LaF3 (P63/mmc); HSE06+D3; magnetic moment: 0.00 μB per atom